DFT (PBEsol) predicts that rhombohedral Ti2Ru4PtAl3 (#160) (uniaxial [0001] strain of +1.5%) has an average DOS within approximately ±0.2 eV of the Fermi level of 0.354 states/eV per atom.
optB86b-vdW predicts that cubic TiTaRuAg (#216) (under an applied pressure of 2 GPa) has an average DOS within approximately ±0.2 eV of the Fermi level of 0.882 states/eV per atom and a mean magnitude of the group velocity on the Fermi surface of 2.556 10⁵ m/s.
DFT (r2SCAN) predicts that hexagonal SiGe (#194) has an average DOS within approximately ±0.2 eV of the Fermi level of 0.347 states/eV per atom.
DFT (PBEsol) predicts that O3-NaVS2 (#166) (using the NaCrS2 cell parameters) has an average DOS within approximately ±0.2 eV of the Fermi level of 1.039 states/eV per atom, a mean magnitude of the group velocity on the Fermi surface of 0.840 10⁵ m/s, a spin polarisation in the vicinity of the Fermi level of 99.39 % and a maximum site-projected spin moment of 1.833 Bohr magnetons.
DFT (PBEsol) gives TiNbCN (R3m) an average DOS within approximately ±0.2 eV of the Fermi level of 0.340 states/eV per atom and a mean magnitude of the group velocity on the Fermi surface of 6.425 10⁵ m/s.
DFT (r2SCAN) predicts that rhombohedral Nd2Li3Ag (#166) (uniaxial [0001] strain of +3%) has an average DOS within approximately ±0.2 eV of the Fermi level of 1.423 states/eV per atom, a spin polarisation in the vicinity of the Fermi level of 75.51 % and a maximum site-projected spin moment of 3.272 Bohr magnetons.
DFT (LDA) predicts that monoclinic SnTiS2Te2 (#6) (using the SnGeS2Te2 cell parameters) has an average DOS within approximately ±0.2 eV of the Fermi level of 0.470 states/eV per atom.
DFT (r2SCAN) predicts that orthorhombic NbW2Mo (#47) (shear strain of +1.12% between the [100] and [001] directions) has an average DOS within approximately ±0.2 eV of the Fermi level of 0.391 states/eV per atom, a mean magnitude of the group velocity on the Fermi surface of 7.898 10⁵ m/s, a strain energy of 0.599 meV atom⁻¹ and a shearing stress of 1.064 GPa.
DFT (PBE) gives monoclinic CuZr (#8) (+1.5% equibiaxial strain in (001), other strain components zero) an average DOS within approximately ±0.2 eV of the Fermi level of 1.087 states/eV per atom, a strain energy of 5.533 meV atom⁻¹ and an average in-plane stress (tensile positive) of 3.626 GPa.
DFT (PBEsol) gives HfNb3N4 (Imm2) an average DOS within approximately ±0.2 eV of the Fermi level of 0.334 states/eV per atom.
DFT (PBE) gives trigonal Ag2Sn3 (#164) an average DOS within approximately ±0.2 eV of the Fermi level of 0.447 states/eV per atom, a C11 of 53.88 GPa, a C12 of 56.52 GPa, a C13 of 48.36 GPa, a C33 of 60.11 GPa and a C44 of 1.71 GPa.
DFT (PBEsol) gives Hf2Nb3CN4 (Cm) (+1.5% shear strain between [001] and [010]) an average DOS within approximately ±0.2 eV of the Fermi level of 0.361 states/eV per atom, a strain energy of 1.673 meV atom⁻¹ and a shearing stress of 3.216 GPa.